Calculated properties

Sr₃Co₈Si₄ (strontium cobalt silicide) (I4/mmm, #139) by r²SCAN -> density ρ 5.10 g/cc, energy above the convex hull of competing phases 29 meV/atom, cohesive energy 4.42 eV/atom, electronic DOS g(EF) 0.36 per eV per atom
NiPtSi₂ (nickel platinum silicide) (Pmn2₁, #31) by r²SCAN -> net magnetization 0.00 μB/atom
zinc orthovanadate (P4₃32, #212) by a learned potential, on slabs that it relaxed and DFT didn't -> average surface energy of the equilibrium crystal shape from slabs relaxed with a machine-learned potential rather than DFT 0.78 J m-2, surface area share of the dominant form in the equilibrium morphology (slabs relaxed by ML potential, not DFT) 99 %, flatness of the Wulff construction from slabs optimized with a machine-learned interatomic potential and not with DFT 1, Wulff shape elongation (MLIP-relaxed slabs, no DFT relaxation) 1, sphericity Ψ of the Wulff construction from slabs optimized with a machine-learned interatomic potential and not with DFT 0.93
Ca₅Al₆V₄O₂₄ (calcium aluminum vanadium oxide) (I4₁22, #98) by r²SCAN -> average volume per atom 11.4 Å³/atom
BeGaAl₂GeN₅ (Cmc2₁, #36) by HSE -> calculated smallest direct gap 3.98 eV, calculated Eg (with SOC) 3.98 eV
Tm2InSi2 (P4/mbm) by r²SCAN -> heat of formation -0.71 eV/atom
MoFeP (molybdenum iron phosphide) (P4/nmm, #129), (111)-oriented surface by RPBE (remark: on (111), next to Fe and Mo) -> dissociation barrier of adsorbed N₂ (RPBE) 1.23 eV, DFT-RPBE N₂ dissociation barrier starting from the gas-phase molecule 0.80 eV, final-state energy EFS for N₂ dissociation (adjacent fragments, RPBE) 0.07 eV, RPBE energy of the N₂ dissociation transition state relative to the gas-phase molecule and clean surface 0.80 eV
NbWTe₄ (niobium tungsten telluride) (Cm, #8) by r2SCAN+rVV10 -> density ρ 8.34 g/cc, energy above the convex hull of competing phases 18 meV/atom, cohesive energy 4.51 eV/atom, electronic DOS g(EF) 0.38 per eV per atom